With r2SCAN+rVV10, we obtain for BiAg2CaSb in P4/nmm a plasma frequency of 4.54 eV, a rms Fermi velocity of 10.3 ×10⁵ m/s, a resistivity times mean free path of 26.5 ×10⁻¹⁶ Ω m², a lowest plasma frequency of 1.05 eV, a highest plasma frequency of 5.51 eV and a resistivity times mean free path along best axis of 18.2 ×10⁻¹⁶ Ω m².
Calculations on AlTi2 in Cmcm with r²SCAN yield a volume of 16.7 Å³/atom.
Calculations on UCa2Cs3S6 in C2/m with r2SCAN+rVV10 yield a band centre from the valence band top (filled shells, S 3p) of -1.70 eV.
With r²SCAN, we obtain for Zn2BO3Br in R-3c an electrons per atom (filled shells, Zn 3d) of 9.9, a band centre from the valence band top (filled shells, Zn 3d) of -4.41 eV, an electrons per atom (filled shells, B 2p) of 1.0, a band centre from the valence band top (filled shells, B 2p) of -4.60 eV, an electrons per atom (filled shells, O 2p) of 5.2 and a band centre from the valence band top (filled shells, O 2p) of -3.27 eV.
Calculations on AuLa3GeS7 in P63 with r²SCAN yield a formation energy of -1.75 eV/atom.
With r²SCAN, we obtain for Pd3NiLa4 in Pmm2 a volume of 24.9 Å³/atom.
With r²SCAN, we obtain for OsCs3F7 in P4/mbm an electron density of states mass of 7.2 m_e, an effective density of conduction states at 300 K of 4.8e+20 per cm³, a distance to the next conduction band of its spin of 0.00 eV, a distance to the conduction bottom of the other spin of 2.41 eV, a hole density of states mass of 21 m_e and an effective density of valence states at 300 K of 2.3e+21 per cm³.
Calculations on SmRhO3 in Pnma with r²SCAN (remark: 4f levels left out) yield a calculated band gap of 1.01 eV.